The reaction O-H* + SiI4 → O-SiI3* + HI (first ligand exchange) on α-cristobalite SiO2(101) with a single-silanol density of 4.9 nm⁻² (1.63 nm² surface cell) was studied in r²SCAN+rVV10 (remark: charges from the smooth valence density), where its effective Bader charge at the TS geometry of the O atom taking part in the reaction equals -1.56 e, its effective Bader charge at the TS geometry of the H atom taking part in the reaction equals 0.71 e, its effective Bader charge at the TS geometry of the Si atom taking part in the reaction equals 1.86 e and its effective Bader charge at the TS geometry of the I atom taking part in the reaction equals -0.45 e.